According to HSE06, AgRa2ReO6 (space group Fm-3m) has a calculated smallest direct gap of 2.535 eV.
At the GLLB-SC level, Sc5CuSe6S2 (space group R3m) (biaxial ε_∥ = -1%, (0001) plane) shows a calculated smallest direct gap of 2.091 eV.
According to HSE06, Mg3Hg3Se5Te (space group P3m1) has a calculated smallest direct gap of 0.329 eV.
According to sX-LDA, CuGa2PS2 (space group I-4m2) (+4.5% uniaxial deformation along [001], cell otherwise fixed) has a calculated smallest direct gap of 1.449 eV.